DFT results

r²SCAN run on cubic Li3Y3W2O12 [No. 230] finished: net magnetization = 0.00 μ_B/atom
r²SCAN run on trigonal Ti4BCS2 [No. 164] finished: net magnetization = 0.00 μ_B/atom
HSE06 run on cubic PbMgSc4S8 [No. 216] finished: net magnetization = 0.00 μ_B/atom
HSE06 run on hexagonal Be3AlN3 [No. 194] finished: net magnetization = 0.00 μ_B/atom
r²SCAN run on Sc2S3 [Immm] finished: net magnetization = 0.00 μ_B/atom
HSE06 run on Pd3Pt5Se8 [Pmmm] finished: net magnetization = 0.00 μ_B/atom
r²SCAN+U run on rhombohedral NiMnO3 [No. 161] finished: net magnetization = 0.20 μ_B/atom; vs expt.: NiMnO3 (R-3): saturation moment per atom = 0.088 μB (298 K, room temperature, not ground state)
r²SCAN run on tetragonal Hf2(CN2)F6 [No. 127] finished: net magnetization = 0.00 μ_B/atom
r²SCAN run on orthorhombic MgCdB24C4 [No. 44] finished: net magnetization = 0.00 μ_B/atom
r²SCAN run on orthorhombic TmPdGa2 [No. 63] (remark: 4f moments left out) finished: net magnetization = 0.00 μ_B/atom
r²SCAN+U run on Na2NiO2 [I4/mmm] finished: net magnetization = 0.00 μ_B/atom
r²SCAN run on tetragonal La2ZnGaN2 [No. 99] finished: net magnetization = 0.00 μ_B/atom
HSE06 run on HfOS [P4/nmm] finished: net magnetization = 0.00 μ_B/atom
r²SCAN run on orthorhombic Pd6PH2 [No. 17] finished: net magnetization = 0.00 μ_B/atom
r²SCAN run on tetragonal MgAl2O4 [No. 122] finished: net magnetization = 0.00 μ_B/atom
r²SCAN+D4 run on rhombohedral GeSiTe3 [No. 160] finished: net magnetization = 0.00 μ_B/atom
r²SCAN+U+rVV10 run on monoclinic V2BrClF4 [No. 11] finished: net magnetization = 0.00 μ_B/atom
LDA run on rhombohedral MgPdF6 [No. 148] finished: net magnetization = 0.00 μ_B/atom
HSE06+D3 run on BaMgCdAs2 [P4/nmm] finished: net magnetization = 0.00 μ_B/atom
r²SCAN run on Os7RhSi8 [R3] finished: net magnetization = 0.06 μ_B/atom
r²SCAN run on monoclinic W23Si44Bi8As2 [No. 12] finished: net magnetization = 0.00 μ_B/atom
r²SCAN+rVV10 run on Cs2PtTe4Se12 [P-4b2] finished: net magnetization = 0.00 μ_B/atom
r²SCAN run on triclinic Ca2SnSiO4I2 [No. 2] finished: net magnetization = 0.00 μ_B/atom
r²SCAN run on SrCa2 [Fd-3m] finished: net magnetization = 0.00 μ_B/atom
r²SCAN run on orthorhombic YTa2O5N [No. 33] finished: net magnetization = 0.00 μ_B/atom
PBEsol run on orthorhombic Co2NiGaGe2 [No. 65] finished: net magnetization = 0.00 μ_B/atom
r²SCAN run on tetragonal Fe4Ni5 [No. 139] finished: net magnetization = 1.73 μ_B/atom
vdW-DF-cx run on trigonal Na3CaLaN [No. 156] finished: net magnetization = 0.00 μ_B/atom
r²SCAN run on monoclinic K2CuVSe2S2 [No. 5] finished: net magnetization = 0.00 μ_B/atom
r²SCAN+rVV10 run on rhombohedral GaIrSe3 [No. 160] finished: net magnetization = 0.00 μ_B/atom
HSE06 run on tetragonal ZnBe4Te5 [No. 119] finished: net magnetization = 0.00 μ_B/atom
r²SCAN run on tetragonal Li8Mg4Hg3CdP8 [No. 81] finished: net magnetization = 0.00 μ_B/atom